* T-YNbO₄(101), 14.0 Å thin film: PBEsol conduction band minimum below the vacuum level 1.96 eV
* RuRh₅Pd₂ [I4/mmm], neutral vacant ruthenium site (Va_Ru), 32-atom simulation cell: r2SCAN+D3(BJ)+SOC D(E) averaged from about 0.4 eV below to about 0.4 eV above EF 1.299 states/eV per atom
* M'-LuTaO₄ [P2/c]: HSE06@PBE calculated bandgap 6.04 eV
* CaSb₂ [Fddd]: rev-vdW-DF2 (remark: doubtful) D(E) averaged from about 0.4 eV below to about 0.4 eV above EF 0.307 states/eV per atom
* Cs₂MoOCl₅(100) [I4mm], 7.2 Å thin film: HSE06 ionization potential (IP) 6.79 eV
* Li₂CuAsS₄ [I-42m], cadmium substituting for lithium (Cd_Li), sublattice concentration 1/8: LDA calculated largest energy gap near the Fermi level 0.620 eV, calculated highest occupied to lowest unoccupied eigenvalue gap 0.000 eV
* Ti₅Ru₈Al₃ [P2/m]: HSE03 D(E) averaged from about 0.4 eV below to about 0.4 eV above EF 0.308 states/eV per atom
* HfW₂C₂ [R-3m], phosphorus substituting for carbon (P_C), sublattice concentration 1/14: OFR2 (remark: doubtful: it includes the strain energy of another functional's geometry) ΔE_sub 1.51 eV
* FrGaP [Immm], neutral gallium on the phosphorus site (Ga_P), 30-atom host supercell, chemical potentials taken from the elemental phases: r²SCAN formation energy E_f 1.66 eV
* Bi2Te3 [Pnma], sheet, 1 layer: rVV10 (remark: doubtful) electron effective mass m* 0.12 m0
* Y₃Al₂ [P4/mbm], neutral hydrogen interstitial defect (Hᵢ), 30-atom simulation cell: r²SCAN largest host-atom relaxation distance 0.114 Å
* WCr(110) [Pm-3m], 4.2 Å thin film: HSE12 calculated bandgap 0.00 eV
* Ta₃NbSeS₁₁ [Pm]: rev-vdW-DF2 volume 18.9 Å³ per atom
* Mg3Cd3Zn2O8 [Amm2], neutral Mg vacancy (site 2 of 3), 32-atom cell: PBEsol calculated largest energy gap near the Fermi level 0.700 eV, calculated highest occupied to lowest unoccupied eigenvalue gap 0.000 eV
* TiZn(101) [P4/mmm], 18.0 Å thin film: r²SCAN work function Φ 4.40 eV
* Ru₂CoAl₃(100) [P4/nmm], 6.2 Å thin film: PBEsol work function Φ 4.83 eV
* GaAl₃N₂P₂ [P3m1], boron substituting for gallium (B_Ga), sublattice concentration 1/4: BEEF-vdW (remark: doubtful: it includes the strain energy of another functional's geometry) ΔE_sub -0.56 eV
* Ti2W5C3N4 [P3m1], O substituting for N (site 3 of 4), 8.33% O: optB88-vdW D(E) averaged from about 0.4 eV below to about 0.4 eV above EF 0.380 states/eV per atom
* Ca2LaGa6 [P-31m], neutral Ca vacancy, 54-atom cell: PBEsol average outward breathing displacement of the defect's nearest neighbours -0.059 Å, largest host-atom relaxation distance 0.282 Å
* TaSi₂ [P3₂12], magnesium substituting for tantalum (Mg_Ta), sublattice concentration 1/9: r2SCAN+rVV10 D(E) averaged from about 0.4 eV below to about 0.4 eV above EF 0.259 states/eV per atom
* Pt4In [Imma], (001) surface, 6.9 Å film: HISS calculated bandgap 0.00 eV
* Ga₆NP₃As₂ [P1], neutral vacant arsenic site (Va_As) (site 1 of 2), 24-atom simulation cell: r²SCAN average outward breathing displacement of the defect's nearest neighbours -0.244 Å, largest host-atom relaxation distance 0.715 Å
* Ti₄Co₇Ge₆ [Im-3m]: r²SCAN lattice parameter a 7.591 Å
* WP2 [Cmc21], Zn substituting for W, 1 in 12: HSE06 (remark: doubtful: it includes the strain energy of another functional's geometry) ΔE_sub 3.11 eV
* SrHgSn [P63mc], (11-20) surface, 4.9 Å film: PBEsol ionization potential (IP) 3.22 eV
* MgCdZnSe2S [C2]: LDA volume 23.9 Å³ per atom
* Ti₅Ru₄Al(110) [P4/mmm], 6.5 Å thin film: PBEsol D(E) averaged from about 0.2 eV below to about 0.2 eV above EF 0.887 states/eV per atom
* ZrIrCuAl [F-43m], (110) surface, 4.4 Å film: LDA (remark: doubtful: it includes the strain energy of another functional's geometry) surface formation energy 2.06 J/m^2
* Ga₃SeS₂, 2D sheet: LDA (remark: doubtful) ionization potential (IP) 6.09 eV
* Pd₈Zn₂As(001) [Immm], 13.2 Å thin film: HSE06 (remark: doubtful: it includes the strain energy of another functional's geometry) surface formation energy 1.31 J/m^2
* CuAuF₅ [C2/c], chromium substituting for copper (Cr_Cu), sublattice concentration 1/4: r2SCAN+rVV10 total magnetic moment per cell 5 Bohr magnetons, highest spin magnetic moment among all atomic sites 2.513 Bohr magnetons
* Nb₂CrB₂ [P4/mbm]: r²SCAN D(E) averaged from about 0.4 eV below to about 0.4 eV above EF 0.321 states/eV per atom